{"compound": "CaAl2C2", "space_group": "P63/mmc", "method": "DFT-r2SCAN", "density [g/cm3]": 3.02, "signed distance to the hull of all other phases (positive above) [meV atom⁻¹]": 29, "cohesive energy (E_coh) [eV atom⁻¹]": 5.23}
{"compound": "monoclinic ordered Hf0.5Zr0.5Cl4", "space_group": "No. 3", "method": "r2SCAN+rVV10", "density [g/cm3]": 3.41, "signed distance to the hull of all other phases (positive above) [meV atom⁻¹]": 0, "cohesive energy (E_coh) [eV atom⁻¹]": 4.48}
{"compound": "rhombohedral YBiCl6", "space_group": "No. 146", "method": "DFT-r2SCAN", "density [g/cm3]": 3.24, "signed distance to the hull of all other phases (positive above) [meV atom⁻¹]": -1, "cohesive energy (E_coh) [eV atom⁻¹]": 3.66}
{"compound": "rhombohedral Te3Se3", "space_group": "No. 148", "method": "r2SCAN+rVV10", "density [g/cm3]": 5.56, "signed distance to the hull of all other phases (positive above) [meV atom⁻¹]": 25, "cohesive energy (E_coh) [eV atom⁻¹]": 2.59}
{"compound": "rhombohedral Be4PoTe3", "space_group": "No. 160", "method": "r2SCAN+rVV10", "density [g/cm3]": 5.65, "cohesive energy (E_coh) [eV atom⁻¹]": 3.55}
{"compound": "Ba2InO", "space_group": "Cmcm", "method": "r2SCAN+rVV10", "density [g/cm3]": 5.86, "signed distance to the hull of all other phases (positive above) [meV atom⁻¹]": 96, "cohesive energy (E_coh) [eV atom⁻¹]": 4.10, "DOS at the Fermi level [per eV per atom]": 0.31}
{"compound": "cubic In6SnS8", "space_group": "No. 225", "method": "r2SCAN+rVV10", "density [g/cm3]": 5.32, "signed distance to the hull of all other phases (positive above) [meV atom⁻¹]": 138, "cohesive energy (E_coh) [eV atom⁻¹]": 3.50, "DOS at the Fermi level [per eV per atom]": 0.31}
{"compound": "orthorhombic Ti5ZnB4N", "space_group": "No. 47", "method": "DFT-r2SCAN", "density [g/cm3]": 5.13, "signed distance to the hull of all other phases (positive above) [meV atom⁻¹]": 20, "cohesive energy (E_coh) [eV atom⁻¹]": 6.00, "DOS at the Fermi level [per eV per atom]": 0.33}
{"compound": "Mn2Co4AlSi", "space_group": "R-3m", "method": "DFT-r2SCAN", "density [g/cm3]": 7.50, "signed distance to the hull of all other phases (positive above) [meV atom⁻¹]": -9, "cohesive energy (E_coh) [eV atom⁻¹]": 4.64, "DOS at the Fermi level [per eV per atom]": 0.36}
{"compound": "tetragonal GaHfNbO6", "space_group": "No. 82", "method": "DFT-r2SCAN", "density [g/cm3]": 7.05, "signed distance to the hull of all other phases (positive above) [meV atom⁻¹]": 53, "cohesive energy (E_coh) [eV atom⁻¹]": 6.56}
{"compound": "orthorhombic LaAuTe", "space_group": "No. 62", "method": "DFT-PBEsol", "density [g/cm3]": 9.21, "signed distance to the hull of all other phases (positive above) [meV atom⁻¹]": 88, "DOS at the Fermi level [per eV per atom]": 0.01}
{"compound": "hexagonal V4N5", "space_group": "No. 194", "method": "DFT-PBEsol", "density [g/cm3]": 6.07, "signed distance to the hull of all other phases (positive above) [meV atom⁻¹]": 79, "DOS at the Fermi level [per eV per atom]": 0.62}